{"formula": "fluorinated (001) surface of monoclinic HfO2 with a bridging F coverage of 7.6 nm⁻²", "case": "C atom (bonded to 3 H and N; one of 8 alike) of intact adsorbed Hf(NMe2)4, areal coverage of 0.95 per square nanometer", "xc": "HSE06 ΔSCF on r2SCAN+rVV10 geometries", "remark": "its lab check passed, but had no case like this; one of several forms of this termination; the surface is metastable, as it has a lower form", "BE(C 1s) relative to E_vac of the surface prior to adsorption (single-line experimental calibration) [eV]": 290.86}
{"formula": "aluminum vacancy near the interface of (0001)-oriented Al0.25Ga0.75N with Al2O3", "case": "Al0.25Ga0.75N side of interface 1, the Ga-face (0001) of Al0.25Ga0.75N facing Al2O3, 0.8 Å in, 3 N and 1 O neighbours", "xc": "DFT (r2SCAN)", "remark": "one site in one model; the defect moves or rebonds away from this site; includes a wider rearrangement of the stack; not converged with the cell's size; the same calculation in HSE06 missed its lab check", "trap energy ET − EV for the +3/+2 transition, with respect to the Al0.25Ga0.75N valence band [eV]": 0.95}
{"formula": "16-formula-unit rock-salt MgO supercell with 1 Ga_Mg and 1 Li_Mg", "case": "most stable configuration found, cell and ions fully relaxed, I4/mmm symmetry", "xc": "HSE06 on r2SCAN+rVV10 geometries", "remark": "not checked against measurements", "calculated band gap Eg [eV]": 6.42}
{"formula": "SiH3N(CH3)2* → SiH2N(CH3)2* + H* over Si-terminated NbSi2(10-12) in the presence of 3.9 CH3O per nm²", "case": "slab cell with a surface area of 1.53 nm²", "xc": "optB88-vdW//rev-vdW-DF2", "remark": "the same calculation in rev-vdW-DF2 missed its lab check on clean surfaces' barriers; the layer rearranges into a higher form than its reference, and a lower one may exist", "saddle-point energy with respect to the gaseous reactant [eV]": -0.97, "change in apparent activation energy relative to the clean surface, both measured from the gas phase [eV]": 0.48}
{"formula": "an extra Al atom in amorphous GeSe", "case": "charge +1, Fermi level at mid-gap, mean over cells' lowest sites", "xc": "HSE06 on r2SCAN geometries", "remark": "not checked against measurements; a learned potential made the glass", "E_sol vs. isolated Al atom [eV]": -4.45}
{"formula": "beta-gallium(III) oxide", "case": "pair made of F incorporated on the O sublattice and Li incorporated on the Ga sublattice, charge +1, spin 1, on the Ga site with 4 O at a mean 1.84 Å and the O site with 3 Ga at a mean 1.91 Å, about Cs symmetry, nucleus: O with 2 Ga at 1.89 to 2.01 Å and 1 Li at 1.93 Å, with the most spin, mean of 2 alike", "xc": "hybrid DFT (HSE06)", "Np↑ − Np↓ in the atom's PAW sphere [electrons]": 0.665}
{"formula": "otherwise clean GaP(110)", "case": "reaction H2(g) + Cl* → H* + HCl(g) (exchange with a surface group; the molecule's H atom bonds to the surface group's Cl atom, and the rest of the molecule stays on the surface) at a surface Ga atom, a neighbouring P bears H, 1.25 nm² cell", "xc": "r2SCAN+rVV10", "remark": "the saddle covers only part of the step", "zero-point correction to the activation barrier (from the start of the path) [eV]": -0.01, "vibrational zero-point contribution to the saddle-point energy relative to the reactants at infinite separation [eV]": 0.03}
{"formula": "clean (001)-oriented C54 TiSi2 surface", "case": "surface Si atom (bonded to 4 Ti and 2 Si, and to C of the adsorbate; level with the adsorbate-free surface's top heavy atom; one of 2 alike) beside reacted CF2 (split into CF (on Si and Ti) and F (on Ti)), areal coverage of 0.64 per square nanometer", "xc": "PBEsol ΔSCF on r2SCAN+rVV10 geometries", "remark": "its lab check passed, but had no case like this; the thin slab distorts; the surface is metastable, as it has a lower form; other products may be lower", "Si 2p3/2 core-level binding energy (CLBE, Fermi-level reference, aligned to one measured peak) [eV]": 99.48, "Si 2p3/2 binding energy shift relative to the substrate peak [eV]": 0.33}